Simulation summary

Calculations on an O atom (bonded to 2 In and 1 Ga; 3.44 Å from the defect) at an O vacancy (charge 0; the missing O was bonded to 1 In and 2 Ga; nearest metals Ga at 1.7 Å, In at 1.9 Å, Ga at 2.4 Å, In at 3.3 Å and Ga at 3.4 Å) in amorphous InGaZnO4 (cooled at 3 K/ps) with HSE06 on r2SCAN geometries (remark: such values missed their lab check; a learned potential made the glass; the sign means little, as η is near 1) yield an oxygen-17 quadrupolar coupling C_Q of 4.52 MHz.